{"formula": "CaPtSb", "sg": "Pnma", "case": "substitutional arsenic impurity at the antimony site (AsSb), dopant: As, 25%", "xc": "BEEF-vdW", "DOS within ~0.4 eV of E_F [states/eV per atom]": 0.427}
{"formula": "S₂Se₃TeZn₆", "sg": "Cm", "case": "substitutional bromine impurity at the selenium site (BrSe) (site 2 of 3), substituted fraction x = 1/9", "xc": "r2SCAN+D3(BJ)", "remark": "doubtful", "energy of substitution [eV]": 1.88}